DFT results

harmonic transition-state theory on optB88-vdW//rev-vdW-DF2 run on Ru(10-15): cyclo[CH2CH2CH2CH2CH2]* → cyclo[CH2CH2CH2CH2CH]* + H* (remark: the same calculation in rev-vdW-DF2 missed its lab check on barriers) finished: 200 °C forward rate constant, log10(k/s⁻¹) = 10.8, 300 °C forward rate constant, log10(k/s⁻¹) = 11.1, 400 °C forward rate constant, log10(k/s⁻¹) = 11.3, base-10 logarithm of the per-site reverse rate constant in s⁻¹ at 300 °C and unit coverages = 5.8, log10 of the reaction probability per gas-surface collision at 300 °C = 0.0
harmonic transition-state theory on optB88-vdW//rev-vdW-DF2 run on Al(Me-amd)(CH3)2(a) → Al(CH3)2(a) + Me-amd(a) over CoAl(110) with Al/Co termination, Me-amd: N,N'-dimethylacetamidinate (remark: the same calculation in rev-vdW-DF2 missed its lab check on barriers; a bond is so stretched that an adsorbate may be little more than its pieces; the barrier may be far too high, as the path may not begin at the reactant's lowest pose) finished: 200 °C forward rate constant, log10(k/s⁻¹) = 7.5, 300 °C forward rate constant, log10(k/s⁻¹) = 8.3, 400 °C forward rate constant, log10(k/s⁻¹) = 8.8
harmonic transition-state theory on RPBE//rev-vdW-DF2 run on reaction TiI4* + SiH3* → TiI3* + SiH3I* on Si-terminated C49-TiSi2(021) (axes a < c < b) (remark: the surface itself rearranges; further bonds break past the saddle) finished: log10 of the forward rate coefficient in s⁻¹ per surface site at 200 °C, for unit coverages of the reactants = -2.9, log10 of the forward rate coefficient in s⁻¹ per surface site at 300 °C, for unit coverages of the reactants = -0.3, log10 of the forward rate coefficient in s⁻¹ per surface site at 400 °C, for unit coverages of the reactants = 1.6, base-10 logarithm of the per-site reverse rate constant in s⁻¹ at 300 °C and unit coverages = 5.6
harmonic transition-state theory on optB88-vdW//rev-vdW-DF2 run on surface reaction Mo(OH)* + H* = Mo* + H2O* on the (110) facet of Mo (remark: the same calculation in rev-vdW-DF2 missed its lab check on barriers; the saddle is only one stage's, and another may be higher; DFT didn't follow the whole path) finished: log10 of the forward rate coefficient in s⁻¹ per surface site at 200 °C, for unit coverages of the reactants = -1.6, log10 of the forward rate coefficient in s⁻¹ per surface site at 300 °C, for unit coverages of the reactants = 1.0, log10 of the forward rate coefficient in s⁻¹ per surface site at 400 °C, for unit coverages of the reactants = 2.9, base-10 logarithm of the per-site reverse rate constant in s⁻¹ at 300 °C and unit coverages = 10.2
harmonic transition-state theory on r²SCAN+rVV10//rev-vdW-DF2 run on the reaction C2H4* → CH2CH* + H* on Si-terminated hexagonal MoSi2(10-11) (remark: the same calculation in rev-vdW-DF2 missed its lab check on barriers) finished: 200 °C forward rate constant, log10(k/s⁻¹) = 5.3, 300 °C forward rate constant, log10(k/s⁻¹) = 6.6, 400 °C forward rate constant, log10(k/s⁻¹) = 7.5, base-10 logarithm of the per-site reverse rate constant in s⁻¹ at 300 °C and unit coverages = 7.0, log10 of the reaction probability per gas-surface collision at 300 °C = 0.0
harmonic transition-state theory on rev-vdW-DF2 run on the reaction CH3CCHC* → CH2CCHC* + H* on Ni/Si-terminated NiSi(010) (axes b < a < c) (remark: this method missed its lab check on barriers) finished: 200 °C forward rate constant, log10(k/s⁻¹) = 3.5, 300 °C forward rate constant, log10(k/s⁻¹) = 5.1, 400 °C forward rate constant, log10(k/s⁻¹) = 6.3, base-10 logarithm of the per-site reverse rate constant in s⁻¹ at 300 °C and unit coverages = 6.6
harmonic transition-state theory on RPBE//rev-vdW-DF2 run on surface step NH3* + Br* → NH2* + HBr* on γ-TiAl(110) terminated by Al (remark: a lower minimum lies just before the saddle) finished: log10 of the forward rate coefficient in s⁻¹ per surface site at 200 °C, for unit coverages of the reactants = -2.8, log10 of the forward rate coefficient in s⁻¹ per surface site at 300 °C, for unit coverages of the reactants = -0.2, log10 of the forward rate coefficient in s⁻¹ per surface site at 400 °C, for unit coverages of the reactants = 1.6
harmonic transition-state theory on rev-vdW-DF2 run on the reaction SiCl3N(CH3)2* → N(CH3)2* + SiCl3* on Si-terminated IrSi(011) (axes b < a < c) (remark: this method missed its lab check on barriers; only an estimate, as no saddle converged; further bonds break past the saddle) finished: 200 °C forward rate constant, log10(k/s⁻¹) = 8.5, 300 °C forward rate constant, log10(k/s⁻¹) = 9.2, 400 °C forward rate constant, log10(k/s⁻¹) = 9.7, base-10 logarithm of the per-site reverse rate constant in s⁻¹ at 300 °C and unit coverages = -1.8, log10 of the reaction probability per gas-surface collision at 300 °C = -0.8
harmonic transition-state theory on RPBE//rev-vdW-DF2 run on the reaction acac* + N2H4* → Hacac* + NH2NH* on Rh(211), Hacac: acetylacetone (enol), acac: acetylacetonate (remark: a lower minimum lies just before the saddle) finished: log10 of the forward rate coefficient in s⁻¹ per surface site at 200 °C, for unit coverages of the reactants = 5.6, log10 of the forward rate coefficient in s⁻¹ per surface site at 300 °C, for unit coverages of the reactants = 6.5, log10 of the forward rate coefficient in s⁻¹ per surface site at 400 °C, for unit coverages of the reactants = 7.2
harmonic transition-state theory on optB88-vdW//rev-vdW-DF2 run on the reaction WO(OH)Cl2* → WOCl2* + OH* on Si-terminated tetragonal WSi2(112) (remark: the same calculation in rev-vdW-DF2 missed its lab check on barriers; the surface itself rearranges) finished: 200 °C forward rate constant, log10(k/s⁻¹) = 11.9, 300 °C forward rate constant, log10(k/s⁻¹) = 12.1, 400 °C forward rate constant, log10(k/s⁻¹) = 12.3, base-10 logarithm of the per-site reverse rate constant in s⁻¹ at 300 °C and unit coverages = 6.2
harmonic transition-state theory on rev-vdW-DF2 run on the reaction SiHBr2* → SiHBr* + Br* on Si-terminated Mo3Si(110) (remark: this method missed its lab check on barriers) finished: 200 °C forward rate constant, log10(k/s⁻¹) = 10.6, 300 °C forward rate constant, log10(k/s⁻¹) = 10.9, 400 °C forward rate constant, log10(k/s⁻¹) = 11.1, base-10 logarithm of the per-site reverse rate constant in s⁻¹ at 300 °C and unit coverages = 10.1
harmonic transition-state theory on RPBE//rev-vdW-DF2 run on the reaction TiHF3* → TiF3* + H* on Al-terminated Al3Ti(110) finished: 200 °C forward rate constant, log10(k/s⁻¹) = 5.3, 300 °C forward rate constant, log10(k/s⁻¹) = 6.8, 400 °C forward rate constant, log10(k/s⁻¹) = 7.8, base-10 logarithm of the per-site reverse rate constant in s⁻¹ at 300 °C and unit coverages = 10.9